According to r2SCAN, MgC2 in C2/m has a mean distance between the magnesium site and the 9 closest atoms of 2.477 Å.